α-cristobalite SiO2(101) with 4.9 OCH3 per nm², MoCl5 adsorbed, 1.63 nm² cell by r²SCAN+rVV10 => change in the cell's dipole moment on adsorption (positive if its positive end points outward) -0.71 e Å, zero-point correction to the adsorption energy 0.02 eV, harmonic entropy of adsorption (250 °C, 1 bar) -187 J/(mol K)
Ru (0001), bare, H2O adsorbed on a full inhibitor layer of CF3COOH (bound by CF3COOH → C2O2F3* + ½ H2; 6.3 per nm²), 1.57 nm² slab cell, gas phase at 10 Pa by transition-state theory on optB88-vdW//r²SCAN+rVV10 (remark: r2SCAN+rVV10 missed its lab check on layers' densities and losses) => log10 of the equilibrium fractional coverage by the intact molecule, ignoring reactions (250 °C) -3.1
amorphous HfO2 with 6.7 OH per nm², (cyclopentadienyl)trimethoxohafnium adsorbed on a full inhibitor layer of (dimethylamino)trimethylsilane (bound by SiMe3(NMe2) + H* → SiC3H9* + C2H7N; 2.5 per nm²), less one molecule per cell,, 1.19 nm² cell by transition-state theory on ωB97M-V//r²SCAN+rVV10 (remark: not checked against measurements; one patch of a glass that a learned potential made; with estimated vibrations) => Arrhenius activation energy of molecular desorption (250 °C) 1.73 eV, log10 of the rate constant of molecular desorption in s⁻¹ (150 °C) 2.7, log10 of the rate constant of molecular desorption in s⁻¹ (250 °C) 6.6, log10 of the rate constant of molecular desorption in s⁻¹ (350 °C) 9.3
Cu (111), bare, reaction HfCp(OMe)3 → Hf(C5H5)(OMe)2* + OMe* (HfCp(OMe)3 = (cyclopentadienyl)trimethoxohafnium) at a full inhibitor layer of butanethiol (bound by BuSH → C4H9S* + ½ H2; 6.1 per nm²), less one molecule per cell,, 1.48 nm² slab cell, gas phase at 10 Pa by transition-state theory on r²SCAN+rVV10 (remark: not checked against measurements; a product has no bond to the surface, and might desorb; includes a rearrangement of the surface; the inhibitors move aside, over an unknown barrier; with estimated vibrations) => log10 of the reverse rate constant in s⁻¹ (250 °C) 5.1
TiN (100), bare, reaction [C4H9S]* + InMe3 → Me* + [C4H9S]InMe2 (InMe3 = trimethylindium) at a full inhibitor layer of butanethiol (bound by BuSH → C4H9S* + ½ H2; 5.6 per nm²), 1.78 nm² surface unit cell by rev-vdW-DF2//r²SCAN+rVV10 (remark: not checked against measurements; in the adsorbed product the ligand only bridges to the surface; other bonds change too; the reference layer relaxed to a lower form) => reaction energy (from the separated reactants to the adsorbed products) 1.42 eV
W (110), bare, MoOF4 adsorbed on a full inhibitor layer of butanethiol (bound by BuSH → C4H9S* + ½ H2; 6.1 per nm²), 1.48 nm² slab cell, gas phase at 10 Pa by transition-state theory on rev-vdW-DF2//r²SCAN+rVV10 (remark: not checked against measurements; the adsorbed precursor is ionized, so this holds only at about one per cell; with estimated vibrations) => log10 of the equilibrium fractional coverage by the intact molecule, ignoring reactions (400 °C) -5.0
Mo (110), bare, H2 adsorbed on a full inhibitor layer of pyridine (bound by pyridine → C5H4N* + ½ H2; 4.6 per nm²), 1.54 nm² surface unit cell by rev-vdW-DF2//r²SCAN+rVV10 (remark: r2SCAN+rVV10 missed its lab check on layers' densities and losses) => molecular adsorption energy (negative if bound) -0.06 eV
amorphous Si₃N₄ with surface densities of 4.3 NH₂ and 4.3 NH per nm², reaction Mo(CO)6 → Mo(CO)5* + CO at a full inhibitor layer of octylphosphonic acid (bound by OctPO3H2 + NH2* → PC8H18O3* + NH3; 4.3 per nm²), less one molecule per cell,, 1.16 nm² slab cell, gas phase at 10 Pa by transition-state theory on r²SCAN+rVV10 (remark: not checked against measurements; a structure isn't fully relaxed; from a constrained structure, not a true saddle; its edge-sharing tetrahedra may be unusually reactive; one patch of a glass that a learned potential made; the reference layer relaxed to a lower form; the slab has a lower form; with estimated vibrations) => log10 of the prefactor of the reaction from the adsorbed state in s⁻¹ (250 °C) 12.2, log10 of the rate constant of the reaction from the adsorbed state in s⁻¹ (250 °C) -42.7
Si(100)-2×1 fully covered by H–Si–Si–NH₂ dimers with the same orientation along the row, reaction [C4H9S]* + Ru(EtCp)2 → EtCp* + [C4H9S]Ru(EtCp) (Ru(EtCp)2 = bis(ethylcyclopentadienyl)ruthenium) at a full inhibitor layer of butanethiol (bound by BuSH + NH2* → C4H9S* + NH3; 3.4 per nm²), less one molecule per cell,, 1.18 nm² slab cell, gas phase at 10 Pa by transition-state theory on optB88-vdW//r²SCAN+rVV10 (remark: not checked against measurements; a higher saddle may lie on the way; crowded by its periodic images; from a constrained structure, not a true saddle; with estimated vibrations) => log10 of the net rate per site in s⁻¹, ignoring competing reactions (150 °C) -34.3, log10 of the net rate per site in s⁻¹, ignoring competing reactions (250 °C) -26.9, log10 of the net rate per site in s⁻¹, ignoring competing reactions (350 °C) -23.1
amorphous Al₂O₃ with 7.2 OH per nm² after the reaction O-H* + CoCp2 → O-Co(C₅H₅)* + CpH, reaction Co(C5H5)* + H2 → CoH(C5H5)* + H* (with that H on an atom that held the fragment), 1.11 nm² surface unit cell by ωB97M-V//r²SCAN+rVV10 (remark: not checked against measurements; includes a rearrangement of the surface; one patch of a glass that a learned potential made; the precursor's own reaction is doubtful; the reference surface isn't in its lowest form; the slab has a lower form) => activation barrier (from the adsorbed state) 0.37 eV
bare Co(0001), bis(cyclopentadienyl)ruthenium adsorbed, 0.84 nm² cell, gas at 10 Pa by transition-state theory on r²SCAN+rVV10 (remark: crowded by its periodic images; the adsorbed molecule has a nearly broken bond) => log10 of the equilibrium fractional coverage by the intact molecule, ignoring reactions (250 °C) 0.0